Calculated properties

r2SCAN+rVV10 gives the reaction O-Ti(OtBu)3* + H2O → O-Ti(OH)(OtBu)2* + tBuOH (co-reactant's ligand exchange; following O-H* + Ti(OtBu)4 → O-Ti(OtBu)3* + tBuOH; the grafted Ti is bonded to one O of the surface) on α-cristobalite SiO2(101) at a hydroxyl coverage of 4.9 nm⁻² (one OH per silanol Si) (1.63 nm² surface cell) an energy of the slab's highest occupied state with respect to vacuum after reaction and desorption of any gaseous byproduct of -6.86 eV, a lowest unoccupied energy level of the product slab with respect to vacuum, without any gaseous by-product of -2.30 eV and a change in slab dipole per cell along the outward normal from before to after the step, once any volatile product has left of -0.14 e Å.